Relaxed structures from a DFT study of an O vacancy near the interface of HfO2/SiO2 on Si0.75Ge0.25(001) strained to Si

They can include metastable forms and reference structures, such as a clean host or a free molecule. Learned potentials proposed many of the starting structures, and made any amorphous part.

A reaction's end (FGe22H5Hf33O129Si100), relaxed in r2SCAN:
290
Lattice="10.8885 0 0 0 10.8885 0 1.0626 -0.3853 38.1647" pbc="T T T"
O 2.848 2.741 0.084
O 8.318 8.111 0.137
Si 4.051 3.841 0.231
Si 9.48 9.25 0.211
Si 1.596 1.728 0.328
Si 2.001 7.036 0.297
Si 4.077 9.366 0.292
Si 7.208 6.96 0.409
Si 7.505 1.78 0.491
Si 9.146 3.547 0.496
Ge 2.827 0.033 1.548
Si 0.248 8.114 1.507
Si 8.514 0.027 1.643
Si 5.679 2.749 1.616
Si 3.069 5.481 1.644
Ge 5.592 8.154 1.642
Ge 8.304 5.365 1.741
Ge 0.07 2.725 1.773
Si 4.297 1.348 2.945
Ge 1.562 4.181 3.005
Si 9.813 6.762 2.969
Si 1.524 9.494 2.979
Ge 7.025 9.586 2.98
Si 6.919 4.063 3.143
Si 4.338 6.776 3.119
Si 9.77 1.263 3.185
Si 5.616 0.011 4.381
Ge 2.936 2.705 4.368
Si 8.348 2.683 4.437
Si 0.205 5.476 4.442
Ge 8.407 8.129 4.357
Si 2.915 8.169 4.379
Si 5.652 5.441 4.524
Si 0.261 10.81 4.482
Si 1.595 1.333 5.816
Si 6.979 1.334 5.764
Si 4.262 4.072 5.798
Si 9.74 4.063 5.789
Si 1.57 6.82 5.764
Si 7.047 6.797 5.833
Si 4.291 9.515 5.778
Si 9.744 9.483 5.789
Ge 8.358 -0.031 7.149
Si 2.973 0.005 7.18
Si 0.213 2.697 7.171
Ge 5.613 2.68 7.158
Ge 2.907 5.447 7.173
Si 8.415 5.436 7.182
Ge 11.071 8.105 7.185
Si 5.662 8.16 7.176
Si 9.742 1.332 8.538
Si 4.301 1.331 8.607
Si 1.548 4.067 8.563
Ge 7.007 4.078 8.55
Si 4.321 6.783 8.555
Si 9.731 6.751 8.62
Ge 1.574 9.525 8.552
Si 7.013 9.498 8.576
Si 11.046 -0.037 9.921
Si 2.947 2.751 9.917
Si 5.636 5.425 9.948
Si 5.7 -0.012 9.959
Ge 8.364 2.658 9.965
Si 11.097 5.391 9.981
Ge 2.963 8.133 9.968
Si 8.37 8.148 9.954
Si 1.548 1.359 11.155
Si 9.707 4.045 11.327
Si 1.568 6.757 11.346
Si 6.991 6.786 11.285
Si 4.357 9.532 11.303
Si 7.023 1.298 11.426
Si 4.318 4.066 11.364
Si 9.71 9.505 11.366
Ge 2.948 0.079 12.541
Ge 11.041 2.564 12.611
Ge 8.332 5.432 12.7
Si 2.975 5.466 12.716
Ge 5.671 8.14 12.729
Si 11.114 8.149 12.696
Si 8.379 -0.062 12.837
Si 5.665 2.683 12.774
Ge 1.573 3.989 13.907
Si 1.643 9.567 13.915
Si 4.295 1.294 14.108
Si 9.764 6.798 14.073
Si 9.822 1.196 14.205
Si 7.003 4.039 14.163
Si 4.247 6.852 14.172
Ge 7.027 9.471 14.312
Si 10.94 5.165 15.231
Si 2.646 2.44 15.295
Si 3.295 8.721 15.334
Si 8.731 2.92 15.352
Si 5.84 5.7 15.432
Si 5.079 10.365 15.398
Si 0.606 0.025 15.541
Si 8.227 7.78 15.565
O 9.83 4.071 15.811
O 1.625 1.294 15.871
O 7.086 6.668 15.871
H 0.824 5.796 16.321
O 3.064 3.312 16.602
O 8.121 2.243 16.7
H 5.334 -0.116 16.811
O 2.502 8.666 16.807
O 5.08 5.448 16.854
O 8.806 8.123 17.101
H 8.747 9.739 17.419
Si 1.26 9.521 17.487
F 8.9 10.644 17.641
Si 2.578 3.449 18.14
O 6.434 3.618 18.052
O 10.074 5.999 18.128
Si 7.822 2.793 18.186
O 1.045 4.028 18.222
O 11.129 8.448 18.18
Si 5.282 4.725 18.276
Si 9.782 7.574 18.321
O 9.19 3.574 18.639
O 1.902 10.396 18.704
O 2.687 2.003 18.821
O 3.788 4.326 18.797
Si 10.488 4.561 18.794
O 7.409 1.634 19.205
O 5.931 5.653 19.439
Si 2.025 0.812 19.663
O 9.029 7.809 19.761
O 11.412 1.324 20.036
O 6.632 10.131 20.131
Si 7.508 0.599 20.42
O 10.709 4.808 20.365
O 9.096 0.289 20.615
Si 6.371 5.239 20.948
O 2.867 0.552 21.016
Si 10.361 1.069 21.211
O 7.816 4.58 21.218
Si 9.187 8.039 21.369
Hf 5.976 8.849 21.46
O 5.271 4.199 21.569
O 6.368 6.706 21.663
O 10.361 8.991 21.738
O 7.054 1.236 21.828
O 3.227 5.783 21.811
Hf 9.702 4.504 21.974
O 4.132 8.255 22.032
O 10.01 2.458 22.053
O 9.301 6.623 22.214
O 7.841 8.619 22.186
O 2.85 3.156 22.296
Si 3.874 4.39 22.328
O 1.533 7.724 22.307
O 11.025 0.316 22.488
Si 2.997 7.21 22.521
O 5.359 10.31 22.735
Hf 3.133 1.049 22.918
O 11.281 4.84 23.291
Hf 0.679 9.264 23.282
O 2.569 9.98 23.448
Hf 7.566 6.667 23.478
Hf 6.56 0.869 23.704
O 4.88 1.975 23.743
O 1.585 1.836 23.877
O 3.826 4.622 23.988
O 6.459 5.034 23.964
Hf 10.422 1.566 24.109
O 8.848 4.893 24.089
O 8.397 2.005 24.169
O 3.332 7.229 24.197
O 5.866 7.638 24.196
Hf 1.836 3.849 24.318
Hf 4.421 9.215 24.286
O 11.448 7.851 24.814
Hf 10.418 6.054 24.882
O 8.717 7.474 24.936
O 10.626 10.627 24.886
O 6.211 10.158 25.048
Hf 5.026 5.94 25.13
O 3.708 0.344 25.222
Hf 7.491 3.63 25.161
O 10.991 3.094 25.406
O 1.367 5.498 25.614
O 6.566 1.69 25.705
Hf 4.526 2.211 25.876
O 2.704 3.032 26.045
O 5.574 4.028 26.072
Hf 2.143 7.332 26.162
O 3.704 8.783 26.189
O 6.689 6.283 26.472
O 3.746 6.035 26.657
O 8.595 9.783 26.677
O 9.775 6.008 26.756
Hf 6.808 -0.236 26.914
Hf 8.286 7.598 26.933
Hf 10.513 10.437 26.94
O 1.449 0.79 27.004
O 1.268 9.132 27.025
O 7.984 3.768 27.055
Hf 3.011 10.484 27.065
O 9.918 1.469 27.184
Hf 0.928 2.729 27.304
O 4.683 0.899 27.51
O 6.489 8.822 27.711
Hf 6.497 4.925 28.038
O 1.93 6.911 28.223
O 9.959 7.95 28.177
O 7.26 1.141 28.344
O 10.38 3.926 28.352
Hf 8.866 2.507 28.53
O 2.232 3.796 28.469
O 4.895 3.671 28.596
Hf 3.364 5.48 28.641
O 8.009 6.179 28.698
Hf 9.941 5.864 28.903
O 5.21 6.393 28.996
O 2.757 9.726 29.027
O 10.608 10.342 29.024
Hf 0.818 8.519 29.132
Hf 5.589 1.889 29.353
O 0.912 1.875 29.501
Hf 5.758 8.329 29.542
O 7.287 3.477 29.555
O 5.403 10.484 29.809
O 3.721 1.51 30.048
Hf 2.348 2.972 30.35
O 11.056 6.94 30.268
O 9.265 1.885 30.423
O 2.898 5.114 30.53
O 7.371 8.196 30.524
Hf 10.889 0.494 30.736
Hf 3.604 10.364 30.675
O 9.525 4.667 30.892
O 4.397 8.47 31.044
O 0.897 9.363 31.042
O 5.841 2.507 31.39
Hf 7.917 3.244 31.546
O 1.937 0.855 31.752
O 1.045 3.69 31.802
Si 10.565 4.502 32.109
Si 7.698 8.403 32.093
O 3.492 3.38 32.223
O 7.063 4.929 32.226
Hf 11.15 7.869 32.298
O 9.87 0.096 32.427
O 2.381 7.212 32.412
O 9.159 7.844 32.362
O 7.449 9.953 32.456
Hf 2.502 5.183 32.608
Si 4.821 2.599 32.666
O 7.794 1.706 32.781
O 11.222 5.812 32.775
O 6.489 7.59 32.914
O 3.199 9.834 32.852
O 4.25 1.113 33.03
Si 8.396 0.245 33.07
Si 2.736 0.473 33.14
O 4.713 5.941 33.09
Hf 4.041 7.948 33.116
O 9.748 3.579 33.208
Si 6.362 5.936 33.242
O 5.429 3.312 34.003
O 11.185 8.712 34.094
O 1.913 0.774 34.459
O 2.429 5.178 34.57
O 8.252 0.052 34.692
O 7.172 5.831 34.657
Si 9.969 3.422 34.87
O 3.404 7.591 34.973
O 11.497 2.875 35.211
O 8.779 2.491 35.411
O 9.626 4.9 35.415
O 9.247 7.455 35.4
O 3.477 2.53 35.482
Si 5.105 2.783 35.529
Si 10.748 8.12 35.523
Si 1.945 1.951 35.584
Si 8.476 6.045 35.614
Si 2.429 6.425 35.596
Si 7.796 1.223 35.708
O 6.184 1.55 35.659
O 11.81 6.954 35.878
O 5.44 3.769 36.789
O 10.81 9.187 36.779
O 1.851 1.254 37.045
O 2.838 5.843 37.063
O 7.865 5.96 37.117
O 8.119 0.751 37.21
H 10.707 3.599 37.343
H 5.797 9.554 37.253
O 4.027 7.882 37.978

A reaction's end (FGe22H5Hf33O129Si100), relaxed in r2SCAN:
290
Lattice="10.8885 0 0 0 10.8885 0 1.0626 -0.3853 38.1647" pbc="T T T"
O 2.815 2.783 0.08
O 8.279 8.158 0.123
Si 4.024 3.876 0.225
Si 9.452 9.286 0.198
Si 1.568 1.765 0.327
Si 1.969 7.07 0.294
Si 4.03 9.409 0.274
Si 7.179 6.998 0.395
Si 7.475 1.819 0.486
Si 9.108 3.592 0.48
Ge 2.791 0.072 1.543
Si 0.21 8.149 1.498
Si 8.484 0.067 1.63
Si 5.645 2.786 1.608
Si 3.041 5.521 1.637
Ge 5.553 8.197 1.614
Ge 8.268 5.407 1.732
Ge 10.922 2.775 1.752
Si 4.255 1.392 2.937
Ge 1.519 4.23 2.989
Si 9.77 6.808 2.961
Si 1.479 9.539 2.968
Ge 6.98 9.632 2.958
Si 6.877 4.11 3.131
Si 4.301 6.829 3.101
Si 9.729 1.319 3.162
Ge 8.357 8.179 4.34
Si 5.572 0.056 4.366
Si 8.306 2.731 4.42
Ge 2.886 2.753 4.35
Si 0.162 5.523 4.428
Si 2.873 8.215 4.363
Si 0.21 -0.021 4.458
Si 5.608 5.493 4.506
Si 6.932 1.387 5.743
Si 1.525 6.87 5.747
Si 1.535 1.388 5.795
Si 4.21 4.127 5.772
Si 9.689 4.116 5.772
Si 6.994 6.852 5.817
Si 4.241 9.566 5.762
Si 9.687 9.552 5.76
Ge 8.294 0.019 7.137
Ge 5.565 2.739 7.125
Ge 11.026 8.185 7.14
Si 2.911 0.06 7.15
Si 11.043 2.751 7.157
Ge 2.856 5.492 7.158
Si 8.362 5.494 7.159
Si 5.606 8.211 7.164
Si 9.674 1.389 8.52
Ge 6.943 4.143 8.525
Si 4.263 6.832 8.541
Ge 1.522 9.584 8.536
Si 4.235 1.395 8.556
Si 1.488 4.12 8.551
Si 9.675 6.85 8.558
Si 6.94 9.558 8.572
Si 5.586 0.046 9.928
Si 10.98 0.017 9.896
Ge 8.283 2.715 9.938
Si 2.904 2.797 9.895
Si 5.579 5.484 9.94
Si 11.042 5.516 9.905
Si 8.313 8.203 9.932
Ge 2.908 8.184 9.955
Si 1.512 1.388 11.121
Si 9.627 4.198 11.197
Si 1.505 6.829 11.338
Si 6.933 6.853 11.278
Si 4.287 9.571 11.314
Si 9.645 9.562 11.344
Si 6.886 1.365 11.375
Si 4.253 4.129 11.355
Ge 11.037 2.794 12.397
Ge 2.821 0.048 12.573
Si 8.237 -0.001 12.733
Ge 8.258 5.477 12.68
Si 2.935 5.552 12.709
Si 11.038 8.2 12.703
Si 5.559 2.736 12.79
Ge 5.66 8.225 12.751
Si 9.652 1.503 13.783
Ge 1.525 4.072 13.877
Si 1.513 9.571 14.049
Si 4.173 1.297 14.087
Si 9.68 6.839 14.055
Si 6.906 4.121 14.173
Si 4.219 6.931 14.176
Ge 7.024 9.547 14.373
Si 11.108 0.325 15.1
Si 2.486 2.424 15.235
Si 10.876 5.218 15.205
Si 8.664 2.994 15.277
Si 3.269 8.733 15.429
Si 5.022 10.425 15.41
Si 5.806 5.783 15.479
O 1.298 1.392 15.736
Si 8.251 7.827 15.651
O 9.772 4.115 15.775
O 7.021 6.786 15.938
F 10.094 10.673 16.23
H 0.772 5.822 16.304
O 8.21 2.163 16.612
O 3.009 3.172 16.575
H 5.251 -0.012 16.814
O 5.09 5.366 16.887
O 2.745 8.434 16.991
O 8.991 8.016 17.115
H 1.084 10.264 17.072
Si 1.623 9.214 17.9
O 6.523 3.512 17.999
Si 7.904 2.671 18.121
Si 2.613 3.222 18.138
O 10.133 5.864 18.167
O 1.107 3.853 18.285
Si 5.33 4.569 18.269
Si 9.893 7.457 18.355
O 11.334 8.204 18.383
O 9.264 3.426 18.63
O 2.714 1.716 18.714
O 3.869 4.048 18.783
Si 10.55 4.428 18.817
O 7.5 1.466 19.099
O 2.291 9.991 19.167
O 5.945 5.487 19.456
Si 2.219 0.614 19.782
O 9.101 7.707 19.777
O 0.675 1.058 20.073
O 6.705 10.054 20.139
Si 7.574 0.53 20.405
O 10.753 4.684 20.39
O 9.168 0.228 20.596
Si 6.408 5.141 20.971
O 3.09 0.621 21.128
Si 10.453 0.958 21.219
O 7.858 4.495 21.25
Si 9.259 7.953 21.376
Hf 6.043 8.779 21.467
O 5.315 4.114 21.628
O 6.41 6.626 21.653
O 7.116 1.198 21.797
O 3.306 5.739 21.837
O 10.417 8.922 21.756
O 10.107 2.37 22.028
Hf 9.748 4.413 21.997
O 4.191 8.22 22.059
O 9.369 6.541 22.229
O 7.906 8.528 22.187
O 1.595 7.67 22.322
O 2.872 3.137 22.389
Si 3.926 4.347 22.388
O 11.07 0.236 22.535
Si 3.061 7.167 22.541
O 5.467 10.247 22.747
Hf 3.197 1.032 23.042
O 11.319 4.785 23.315
Hf 0.736 9.204 23.302
Hf 7.624 6.609 23.473
O 2.625 9.931 23.475
Hf 6.624 0.841 23.694
O 4.962 1.962 23.771
O 1.604 1.797 23.926
O 3.877 4.595 24.041
O 6.505 4.995 23.988
Hf 10.466 1.514 24.128
O 8.443 1.98 24.149
O 8.893 4.842 24.109
O 3.39 7.191 24.217
O 5.928 7.599 24.194
Hf 4.49 9.169 24.283
Hf 1.876 3.815 24.353
O 11.493 7.805 24.832
Hf 10.46 6.009 24.898
O 8.758 7.425 24.94
O 10.659 10.582 24.913
O 6.248 10.143 25.064
O 3.747 0.347 25.22
Hf 7.54 3.594 25.179
Hf 5.083 5.919 25.155
O 11.021 3.062 25.435
O 1.412 5.467 25.637
O 6.633 1.658 25.72
Hf 4.592 2.198 25.915
O 2.755 2.988 26.072
O 5.631 4.006 26.101
Hf 2.192 7.303 26.176
O 3.75 8.765 26.187
O 6.728 6.264 26.496
O 3.794 6.012 26.676
O 8.629 9.745 26.687
O 9.813 5.975 26.77
Hf 6.849 -0.259 26.927
Hf 8.328 7.568 26.941
O 1.48 0.756 27.014
O 1.313 9.103 27.032
Hf 10.547 10.397 26.96
O 8.029 3.745 27.074
Hf 3.048 10.46 27.063
O 9.945 1.431 27.202
Hf 0.962 2.694 27.324
O 4.728 0.863 27.52
O 6.513 8.803 27.723
Hf 6.537 4.898 28.058
O 1.975 6.887 28.236
O 10.008 7.929 28.174
O 7.294 1.114 28.366
O 10.417 3.897 28.369
Hf 8.902 2.479 28.544
O 2.264 3.772 28.483
O 4.93 3.639 28.6
Hf 3.404 5.45 28.655
O 8.052 6.159 28.711
Hf 9.981 5.838 28.912
O 5.25 6.364 29.017
O 2.799 9.707 29.024
O 10.642 10.314 29.043
Hf 0.863 8.495 29.142
Hf 5.622 1.857 29.375
O 0.94 1.848 29.508
Hf 5.779 8.311 29.549
O 7.318 3.452 29.567
O 5.431 10.474 29.836
O 3.745 1.493 30.055
O 11.09 6.923 30.276
O 9.299 1.869 30.441
Hf 2.37 2.951 30.363
O 2.924 5.095 30.541
O 7.395 8.188 30.524
Hf 10.915 0.474 30.75
Hf 3.623 10.349 30.682
O 9.549 4.659 30.89
O 4.412 8.454 31.047
O 0.943 9.347 31.05
O 5.861 2.496 31.402
Hf 7.943 3.232 31.557
O 1.961 0.846 31.76
O 1.062 3.677 31.809
Si 10.584 4.494 32.11
Si 7.719 8.387 32.094
O 3.505 3.363 32.233
O 7.078 4.917 32.222
Hf 11.173 7.857 32.301
O 9.89 0.074 32.438
O 2.398 7.2 32.418
O 9.18 7.824 32.359
O 7.471 9.934 32.467
Hf 2.52 5.171 32.615
Si 4.839 2.59 32.674
O 7.813 1.688 32.783
O 11.24 5.801 32.782
O 6.503 7.576 32.906
O 3.224 9.826 32.862
O 4.273 1.106 33.048
Si 8.414 0.229 33.078
Si 2.759 0.464 33.15
O 4.724 5.929 33.09
Hf 4.059 7.938 33.118
O 9.751 3.577 33.203
Si 6.374 5.923 33.236
O 5.44 3.319 34.006
O 11.195 8.717 34.088
O 1.922 0.771 34.459
O 2.437 5.176 34.577
O 8.258 0.051 34.702
O 7.178 5.823 34.651
Si 9.968 3.425 34.867
O 3.415 7.588 34.973
O 11.495 2.876 35.2
O 8.774 2.498 35.403
O 9.63 4.905 35.407
O 9.251 7.46 35.389
O 3.476 2.535 35.476
Si 5.103 2.792 35.529
Si 10.749 8.13 35.516
Si 1.944 1.956 35.577
Si 8.481 6.051 35.606
Si 2.431 6.43 35.596
Si 7.791 1.23 35.703
O 6.179 1.556 35.657
O 11.812 6.966 35.873
O 5.431 3.784 36.783
O 10.8 9.204 36.766
O 1.837 1.268 37.039
O 2.828 5.856 37.069
O 7.86 5.976 37.106
O 8.105 0.77 37.21
H 5.739 9.601 37.23
H 10.667 3.643 37.325
O 3.974 7.928 37.967

A reaction's end (FGe22H5Hf33O129Si100), relaxed in HSE06:
290
Lattice="10.8885 0 0 0 10.8885 0 1.0626 -0.3853 38.1647" pbc="T T T"
O 2.842 2.729 0.108
Si 4.043 3.827 0.246
O 8.312 8.106 0.162
Si 9.474 9.24 0.225
Si 1.593 1.715 0.342
Si 1.994 7.035 0.303
Si 4.064 9.362 0.303
Si 7.201 6.956 0.42
Si 7.491 1.771 0.51
Si 9.127 3.532 0.516
Si 0.24 8.104 1.518
Ge 2.818 0.024 1.565
Si 5.667 2.739 1.632
Si 3.059 5.474 1.647
Si 8.504 0.016 1.651
Ge 5.578 8.146 1.651
Ge 0.057 2.713 1.781
Ge 8.291 5.356 1.753
Si 4.287 1.339 2.957
Ge 1.549 4.176 3.006
Si 9.804 6.752 2.974
Si 1.51 9.485 2.989
Ge 7.012 9.579 2.986
Si 4.325 6.765 3.125
Si 9.757 1.251 3.192
Si 6.905 4.054 3.154
Si 5.603 0.002 4.387
Ge 2.921 2.699 4.369
Si 8.336 2.674 4.439
Si 0.191 5.467 4.445
Ge 8.394 8.119 4.357
Si 2.902 8.16 4.381
Si 5.637 5.432 4.53
Si 0.247 10.8 4.488
Si 1.58 1.326 5.816
Si 6.965 1.326 5.762
Si 4.246 4.064 5.798
Si 9.726 4.054 5.788
Si 1.555 6.813 5.762
Si 7.033 6.788 5.833
Si 4.277 9.506 5.778
Si 9.729 9.474 5.788
Ge 8.341 -0.041 7.145
Si 2.959 -0.002 7.175
Ge 5.598 2.671 7.154
Si 11.087 2.689 7.166
Ge 2.89 5.44 7.169
Si 8.4 5.428 7.178
Ge 11.055 8.097 7.181
Si 5.647 8.151 7.171
Si 9.727 1.324 8.529
Ge 6.992 4.071 8.545
Si 4.307 6.776 8.546
Ge 1.557 9.521 8.544
Si 4.285 1.322 8.601
Si 1.53 4.059 8.556
Si 9.712 6.744 8.615
Si 6.995 9.487 8.571
Si 5.683 -0.022 9.949
Si 11.024 -0.044 9.91
Si 2.931 2.745 9.905
Si 5.618 5.418 9.938
Si 8.351 8.137 9.948
Ge 8.348 2.647 9.956
Si 11.078 5.384 9.968
Ge 2.947 8.127 9.955
Si 1.529 1.353 11.136
Si 9.69 4.041 11.312
Si 1.549 6.753 11.326
Si 6.967 6.777 11.275
Si 4.342 9.522 11.29
Si 7.009 1.284 11.413
Si 4.301 4.059 11.351
Si 9.689 9.5 11.353
Ge 2.927 0.071 12.518
Ge 11.031 2.568 12.591
Ge 8.314 5.423 12.687
Si 2.957 5.466 12.691
Ge 5.657 8.14 12.72
Si 11.092 8.14 12.673
Si 8.357 -0.075 12.826
Si 5.646 2.668 12.752
Ge 1.559 3.996 13.891
Si 1.617 9.562 13.89
Si 9.733 6.807 14.049
Si 4.274 1.284 14.081
Si 6.972 4.027 14.145
Si 4.217 6.85 14.148
Si 9.817 1.191 14.172
Ge 7.013 9.456 14.309
Si 10.911 5.176 15.198
Si 2.641 2.445 15.27
Si 8.723 2.924 15.312
Si 3.265 8.72 15.307
Si 5.813 5.697 15.398
Si 5.054 10.355 15.366
Si 0.599 0.036 15.511
Si 8.215 7.778 15.573
O 1.615 1.303 15.832
O 9.797 4.08 15.77
O 7.056 6.665 15.788
H 0.776 5.792 16.308
O 3.07 3.3 16.584
O 8.182 2.219 16.719
H 5.293 -0.12 16.779
O 5.094 5.442 16.84
O 2.472 8.673 16.778
H 8.4 0.663 16.853
F 8.597 10.628 16.924
O 8.795 7.981 17.086
Si 1.248 9.549 17.459
O 6.48 3.636 18.028
Si 2.604 3.446 18.123
Si 7.869 2.842 18.2
O 1.086 4.045 18.226
O 10.178 6.043 18.199
O 11.091 8.528 18.166
Si 5.309 4.73 18.259
Si 9.776 7.606 18.311
O 9.228 3.629 18.611
O 1.915 10.413 18.671
O 2.696 2.008 18.814
O 3.827 4.305 18.776
Si 10.547 4.593 18.817
O 7.487 1.641 19.18
O 5.947 5.644 19.433
Si 2.035 0.813 19.644
O 9.039 7.834 19.765
O 11.42 1.312 20.028
O 6.64 10.165 20.125
Si 7.525 0.618 20.421
O 10.742 4.759 20.396
O 9.109 0.292 20.614
Si 6.377 5.242 20.947
O 2.875 0.561 20.998
Si 10.379 1.067 21.211
O 7.815 4.576 21.214
Si 9.188 8.036 21.368
Hf 5.987 8.854 21.432
O 5.271 4.214 21.571
O 6.371 6.708 21.657
O 7.064 1.264 21.815
O 3.234 5.799 21.819
O 10.349 8.982 21.787
Hf 9.699 4.502 21.985
O 4.155 8.264 22.037
O 10.019 2.449 22.056
O 9.293 6.615 22.203
O 7.837 8.611 22.175
O 2.857 3.175 22.299
Si 3.878 4.407 22.333
O 1.557 7.75 22.302
O 11.044 0.317 22.485
Si 3.014 7.228 22.524
O 5.405 10.296 22.732
Hf 3.124 1.064 22.898
O 11.27 4.838 23.306
Hf 0.698 9.272 23.29
O 2.595 9.997 23.44
Hf 7.565 6.676 23.478
Hf 6.57 0.878 23.693
O 4.873 1.956 23.731
O 1.587 1.854 23.864
O 3.832 4.632 23.989
O 6.466 5.044 23.974
Hf 10.433 1.577 24.104
O 8.847 4.901 24.091
O 8.404 2.016 24.17
O 3.344 7.244 24.197
O 5.874 7.637 24.213
Hf 1.841 3.861 24.327
Hf 4.439 9.226 24.287
O 11.459 7.857 24.816
O 10.641 -0.244 24.888
Hf 10.419 6.063 24.885
O 8.724 7.469 24.937
Hf 5.035 5.941 25.142
O 6.221 10.176 25.05
O 3.714 0.345 25.24
Hf 7.492 3.639 25.171
O 11.004 3.09 25.411
O 1.37 5.51 25.609
O 6.564 1.704 25.684
Hf 4.526 2.205 25.864
O 2.707 3.035 26.042
O 5.576 4.03 26.078
Hf 2.153 7.339 26.167
O 3.706 8.793 26.186
O 6.696 6.283 26.483
O 3.748 6.045 26.662
O 8.61 9.787 26.679
O 9.78 6.014 26.759
Hf 6.824 -0.23 26.914
Hf 8.297 7.597 26.939
Hf 10.529 10.45 26.944
O 1.46 0.793 27.016
O 1.278 9.139 27.033
O 7.98 3.77 27.067
Hf 3.02 10.486 27.078
O 9.932 1.477 27.2
Hf 0.934 2.73 27.312
O 4.692 0.916 27.51
O 6.508 8.836 27.72
Hf 6.506 4.934 28.052
O 1.938 6.916 28.223
O 9.969 7.943 28.182
O 7.261 1.154 28.337
O 10.383 3.93 28.357
Hf 8.871 2.514 28.538
O 2.24 3.795 28.474
O 4.906 3.692 28.618
Hf 3.372 5.482 28.646
O 8.019 6.186 28.702
Hf 9.951 5.871 28.905
O 5.211 6.409 28.999
O 2.767 9.728 29.04
O 10.62 10.341 29.022
Hf 0.825 8.521 29.136
Hf 5.594 1.896 29.355
O 0.916 1.88 29.517
Hf 5.768 8.343 29.55
O 7.293 3.476 29.566
O 5.406 10.491 29.803
O 3.73 1.517 30.054
O 11.062 6.942 30.269
O 9.262 1.877 30.424
Hf 2.354 2.978 30.357
O 2.894 5.111 30.53
O 7.375 8.213 30.536
Hf 10.889 0.492 30.739
Hf 3.616 10.375 30.684
O 9.539 4.649 30.917
O 0.887 9.362 31.044
O 4.417 8.49 31.058
O 5.852 2.499 31.402
Hf 7.925 3.242 31.558
O 1.943 0.846 31.756
O 1.063 3.69 31.819
Si 10.582 4.493 32.13
Si 7.711 8.408 32.101
O 3.51 3.39 32.217
O 7.072 4.923 32.246
Hf 11.157 7.866 32.304
O 9.878 0.101 32.432
O 2.397 7.216 32.418
O 9.17 7.847 32.359
O 7.465 9.954 32.475
Hf 2.515 5.189 32.612
Si 4.827 2.599 32.671
O 7.813 1.707 32.791
O 11.24 5.811 32.773
O 6.509 7.591 32.92
O 3.21 9.839 32.858
O 4.246 1.117 33.028
Si 8.411 0.247 33.082
Si 2.738 0.472 33.145
O 4.732 5.954 33.1
Hf 4.054 7.953 33.125
O 9.778 3.578 33.238
Si 6.379 5.941 33.253
O 5.422 3.301 34.016
O 11.181 8.703 34.104
O 1.915 0.777 34.461
O 2.444 5.191 34.572
O 8.266 0.055 34.703
O 7.184 5.837 34.667
Si 9.985 3.416 34.897
O 3.42 7.597 34.979
O 11.51 2.87 35.244
O 8.798 2.48 35.427
O 9.626 4.889 35.441
O 9.261 7.441 35.416
O 3.485 2.51 35.498
Si 5.108 2.768 35.541
Si 10.756 8.115 35.535
Si 1.953 1.937 35.601
Si 8.483 6.04 35.631
Si 2.445 6.433 35.6
Si 7.807 1.221 35.718
O 6.197 1.546 35.658
O 11.828 6.961 35.882
O 5.438 3.743 36.806
O 10.809 9.172 36.796
O 1.863 1.23 37.053
O 2.844 5.85 37.067
O 7.862 5.963 37.126
O 8.112 0.754 37.223
H 5.783 9.551 37.265
H 10.678 3.577 37.359
O 4.009 7.887 37.994
